Cu<sub>2</sub>Ca<sub>3</sub>Ge<sub>2</sub>P<sub>4</sub> (P-3m1) by r²SCAN+rVV10 → resistivity times mean free path along worst axis 354 ×10⁻¹⁶ Ω m²
ordered Zr<sub>2</sub>Se<sub>2.5</sub>S<sub>0.5</sub> (C2/m) by r2SCAN meta-GGA → absorption of a small sphere in water (400 to 700 nm) 21 μm²/μm³, absorption of a small sphere in water (700 to 1350 nm) 3.8 μm²/μm³
TiZrCuO<sub>5</sub> (P2<sub>1</sub>2<sub>1</sub>2<sub>1</sub>) by HSE06 hybrid DFT → sizes of the largest moments within atomic spheres (Cu) 0.73 μB
Ir<sub>8</sub>Rh (I4/mmm), 193Ir Mössbauer spectrum by r2SCAN meta-GGA → mean isomer shift against Ir metal 0.12 mm/s
FeS<sub>2</sub>O<sub>8</sub> (P1) by HSE06 hybrid DFT → calculated least direct gap 0.47 eV
ordered Cs<sub>0.5</sub>K<sub>0.5</sub>BaI<sub>3</sub> (R3) by r²SCAN+rVV10 → field gradient Vzz (Cs) 3.88 ×10²¹ V/m², field gradient's asymmetry (Cs) 0.00, quadrupole coupling size (Cs) 0.322 MHz, highest NQR line (Cs) 0.069 MHz, field gradient Vzz (K) 0.34 ×10²¹ V/m², field gradient's asymmetry (K) 0.00
CoFeZr<sub>6</sub> (Amm2) by r2SCAN meta-GGA → resistivity times mean free path along worst axis 42.9 ×10⁻¹⁶ Ω m²
Al<sub>4</sub>GaAg<sub>3</sub>Ca<sub>2</sub> (P-4m2) by r2SCAN meta-GGA → plasma frequency 5.66 eV, rms Fermi velocity 7.97 ×10⁵ m/s, resistivity times mean free path 12.5 ×10⁻¹⁶ Ω m², lowest plasma frequency 4.81 eV, highest plasma frequency 6.04 eV, resistivity times mean free path along best axis 10.8 ×10⁻¹⁶ Ω m²
CaCu3Al5 (Cmcm) by r2SCAN meta-GGA → plasma frequency 4.40 eV, rms Fermi velocity 6.55 ×10⁵ m/s, resistivity times mean free path 17.5 ×10⁻¹⁶ Ω m², lowest plasma frequency 3.65 eV, highest plasma frequency 5.12 eV, resistivity times mean free path along best axis 13.4 ×10⁻¹⁶ Ω m²
Sr2Fe2OS2F2 (I4/mmm) by r2SCAN meta-GGA → electron mass (in the ab plane) 22 m_e
ZnAsF<sub>5</sub> (C2/c) by r2SCAN meta-GGA → hole mass (at 5° from [101]) 1.2 m_e, hole mass (at 4° from [10−1]) 6.1 m_e, hole mass (along b) 19 m_e
CmSb<sub>3</sub>O<sub>9</sub> (Cmcm) by r2SCAN meta-GGA → nearest neighbours (Sb–O) 1.92 Å, nearest neighbours (Cm–O) 2.40 Å
C<sub>7</sub>H<sub>8</sub>Cl<sub>3</sub>N (P2<sub>1</sub>/c) by HSE06 hybrid DFT → calculated least direct gap 3.98 eV, calculated band gap with spin-orbit coupling 3.90 eV
NiCo<sub>2</sub>Mn<sub>3</sub>P<sub>6</sub>O<sub>24</sub> (P1) by r²SCAN+U → elastic constant (C11) 214 GPa, elastic constant (C12) 90.4 GPa, elastic constant (C13) 86.9 GPa, elastic constant (C22) 214 GPa, elastic constant (C23) 79.7 GPa, elastic constant (C33) 218 GPa
Li4CuMn3(PO4)4 (Pm) by r²SCAN+U → net magnetic moment 0.14 μB/atom
G-phase Al<sub>16</sub>Co<sub>7</sub>Hf<sub>6</sub> by r2SCAN meta-GGA → volume 14.6 Å³/atom